DFT results

Q: What does DFT-r2SCAN give for FeCu3Al6 (P3m1)?
A: The magnetic moment per atom is 0.00 μB/atom.

Task: estimate the r2SCAN+U result for RbFeCrF<sub>6</sub> (C2).
Answer: magnetic moment per atom 0.78 μB/atom

Q: What does r2SCAN+U+rVV10 give for LiTlCuBr<sub>4</sub> (P-1)?
A: The magnetic moment per atom is 0.00 μB/atom.

Task: estimate the DFT-r2SCAN result for Y<sub>3</sub>Fe<sub>8</sub>Co (R-3m).
Answer: magnetic moment per atom 1.58 μB/atom